Computed values

r²SCAN ΔSCF on HSE06 geometries gives a Ga atom (bonded to 3 N at 1.87 to 1.89 Å and 1 H at 1.95 Å; bonded to the added H; 3.4 Å into the GaN from the interface at the N face (000-1) of GaN) at interstitial H (charge +1; 5.4 Å into the GaN from the interface at the N face (000-1) of GaN) in a stack of Al2SiO5/GaN(0001) interface (remark: atoms' shifts narrowly missed their lab check; one small model of the interface) a core-level Ga 2p binding-energy shift (relative to the same atom without the defect) of 1.21 eV.
r²SCAN ΔSCF predicts that a Ga atom (with a share of the trapped electrons; neighbours O at 1.89, 1.94 and 2.01 Å; nearest metal Zn at 2.47 Å; 1.8 Å from the defect) at an O vacancy holding one H (charge -1; as H on metal; the missing O was bonded to 1 In, 1 Ga and 1 Zn; nearest metals Zn at 1.5 Å, Ga at 1.8 Å, In at 2.0 Å, Ga at 2.7 Å and Zn at 3.5 Å) in amorphous In-Ga-Zn-O (In:Ga:Zn = 2:1:1) (remark: not checked against measurements; a learned potential made the glass; the structure isn't a minimum in HSE06; it may ionize in a larger cell; metals trap two of the electrons, and in HSE06 such forms are almost never as stable as charge +1; without the cell's charged background, about 0.2 eV higher per unit of positive charge) has a core-level Ga 2p binding-energy shift (relative to its element's mean in the defect-free film) of -0.40 eV.